First-principles data

DFT-r2SCAN gives Ti2Pd6Pt (C2/m) a resistivity times mean free path along worst axis of 18.8 ×10⁻¹⁶ Ω m².